Simulation summary

ordered ZrSe1.5S0.5, sheet, -3% equibiaxial in-plane strain / GFN1-xTB (tight binding) / hole eff. mass (directional harmonic avg.): 0.359 m₀ / strain energy: 16.10 meV/atom / average in-plane stress (tensile positive): -2.124 N/m